We ran DFT-PBE on SnZnO2 in P4/nmm and found that its computed smallest direct gap is 1.506 eV.

We ran PET-OMat-S (machine-learned potential) on ZrSi4C5 in R3m and found that its energy of formation is -0.11 eV/atom.

When Sn3Ge3N8 in R-3m, rhombohedral is calculated with r2SCAN+D3(BJ)-ATM, the elastic constant C33 is 467.2 GPa, the elastic constant C44 is 127.6 GPa, the Poisson's ratio (Hill average) is 0.226, the Vickers hardness (empirical estimate) is 21.61 GPa, the longitudinal speed of sound in a polycrystal is 7.541 km/s and the transverse speed of sound in a polycrystal is 4.486 km/s.

When Ge7Si3 in R3m (+0.5% biaxial strain in the (11-20) plane) is calculated with GFN1-xTB (tight binding), the volume is 23.8 Å³/atom.

When Cd2SeS in P-4m2, tetragonal (uniaxial strain ∥ [100]: +1%) is calculated with DFT-PBEsol, the volume is 26.5 Å³/atom.

When Pt4GeSi3 in Pm, monoclinic (uniaxial strain ∥ [010]: -1.6%) is calculated with WC, the density of states within about 0.2 eV of the Fermi level is 0.248 states/eV per atom.

When Ag3In3SnSb in Pmm2, orthorhombic (uniaxial strain ∥ [010]: +1.2%) is calculated with DFT-r2SCAN, the density of states within about 0.2 eV of the Fermi level is 0.354 states/eV per atom.

When La2Lu2N3F3 in Pm, monoclinic ((001) biaxial strain, ε∥ = +2%, ε⊥ = 0) is calculated with DFT-r2SCAN, the mean electron mass is 0.77 m_e.

When Sc2TaVO8 in I-4, tetragonal (+1.5% biaxial strain parallel to (001)) is calculated with r2SCAN+rVV10 (remark: doubtful), the mean electron mass is 3.59 m_e.

When KZrPBr2 in P-6m2, hexagonal is calculated with HSEsol, the computed smallest direct gap is 1.470 eV.

We ran MACE-MPA-0 (machine-learned potential) on Sr2SnZrO6 in P4/mmm and found that its volume is 14.3 Å³/atom.

When dhcp Pd in P63/mmc is calculated with DFT-PBEsol (remark: without LO-TO splitting), the top optical phonon is 230 cm-1.

When rocksalt rubidium hydride in Fm-3m, cubic ((001) biaxial strain, ε∥ = +1.5%, ε⊥ = 0) is calculated with vdW-DF-cx (remark: doubtful: the differences between the cells may be largely numerical noise or rounding), the mean electron mass is 0.44 m_e.

We ran HSE03 on In6AlAs7 in Cm, monoclinic and found that its computed smallest direct gap is 0.520 eV.

We ran DFT (LDA) on a sheet of TaMoSe4 and found that its density of states within about 0.2 eV of the Fermi level is 0.623 states/eV per atom.

We ran DFT-PBE on yttrium sesquichloride in C2/m, monoclinic ((001) biaxial strain, ε∥ = +3.6%, ε⊥ = 0) (remark: doubtful) and found that its hole mass (harmonic mean over directions) is 2.908 m_e.

We ran SevenNet-l3i5 (machine-learned potential) on MnCoPt3Ni3 in P-4m2, tetragonal (remark: without LO-TO splitting) and found that its top optical phonon is 254 cm-1.

When Pb3STe2 in I4/mmm (I4mm order) is calculated with DFT-PBEsol, the lattice constant a is 4.454 Å, the lattice constant c is 18.73 Å, the density is 8.127 g/cm³ and the mean distance to the nearest neighbour is 3.034 Å.

We ran DFT-PBE on In2Ga2AsBi3 in R3m, rhombohedral and found that its density is 6.505 g/cm³, its mean distance to the nearest neighbour is 2.759 Å, its lattice constant a is 4.587 Å, its lattice constant c is 45.01 Å and its mean distance from the Bi site to its 4 nearest neighbours is 2.837 Å.

We ran DFT-r2SCAN on zirconium titanate in I-4m2, tetragonal and found that its volume is 12.9 Å³/atom.

We ran DFT-PBEsol on RbMg2AsSe in I-4m2 (-0.5% biaxial strain in the (001) plane) and found that its lattice constant a is 4.644 Å, its lattice constant c is 14.63 Å, its density is 3.031 g/cm³, its mean distance to the nearest neighbour is 2.667 Å, its shortest distance from Rb to its first shell of neighbours is 3.284 Å and its longest distance from Rb to its first shell of neighbours is 3.284 Å.

When CoPt3Ni2 in P2/m is calculated with PET-OMat-S (machine-learned potential), the energy of formation is -0.10 eV/atom.

When PbSi5C2Ge4 in Cm, monoclinic is calculated with DFT-r2SCAN, the volume is 18.6 Å³/atom.

When BaCaZrTiO6 in F-43m, cubic is calculated with DFT-r2SCAN (remark: doubtful: it includes the strain energy of another functional's geometry), the energy of formation is -3.42 eV/atom.

We ran DFT-r2SCAN on GaB5N3P3 in P3m1, trigonal and found that its density of states within about 0.4 eV of the Fermi level is 0.092 states/eV per atom.

We ran MACE-MPA-0 (machine-learned potential) on CSi3 in P-4m2 (remark: doubtful: it relaxed to a cell whose proportions differ from the given one's by over 8%) and found that its elastic constant C44 is 60.24 GPa.

We ran DFT (LDA) on CdI2-type platinum dioxide ((0001) biaxial strain, ε∥ = +3.6%, ε⊥ = 0) (remark: without LO-TO splitting) and found that its top optical phonon is 535 cm-1. Measurements on unstrained PtO2 (α, P-3m1) find a highest zone-centre phonon of 560 cm⁻¹ (Eg, highest of Raman-active modes only, Raman scattering).

When Ag4AuCuSn2 in Amm2 is calculated with DFT (LDA), the density of states within about 0.2 eV of the Fermi level is 0.257 states/eV per atom.

When a sheet of CoNiO4 (+2% uniaxial strain along a shortest lattice vector) is calculated with DFT-PBEsol, the net moment is 0.17 μB/atom.

When arsenopyrite (iron arsenic sulfide) (+1% biaxial strain parallel to (100)) is calculated with DFT-PBEsol, the longest distance from As to its first shell of neighbours is 2.406 Å and the strain normal to the (100) plane is -0.321 %.

We ran DFT-PBE on Zr2Nb6C3N5 in P3m1, trigonal (-3% biaxial strain parallel to (0001)) (remark: doubtful) and found that its energy relative to the unstrained cell is 35.10 meV/atom.

We ran DFT-PBE on GeSi3O8 in P321 (P321 order with 50% unlike pairs) and found that its energy of formation is -2.49 eV/atom.